First-principles data

monoclinic barium diselenite (BaSe2O5) (#15), freestanding sheet, 1L by HSE06+D3 -> mean distance to the nearest neighbour 1.828 Å, height between the outermost atoms 3.382 Å, lattice constant a 4.823 Å, lattice constant b 9.313 Å
tetragonal Mo4W5Ta (#123), (110) surface, 6.7 Å thick by DFT-PBEsol -> calculated band gap 0.0 eV
tetragonal Pt14MoV (#123), neutral Vac(Pt) (site 1 of 5), vs. pure elements, 32 atoms/cell by MACE-MPA-0 (machine-learned potential) -> formation energy 0.7 eV
hexagonal Ni2AsSe2 (#194), freestanding sheet, 4 ML by r2SCAN+D3(BJ) -> cleavage energy 0.7 J/m2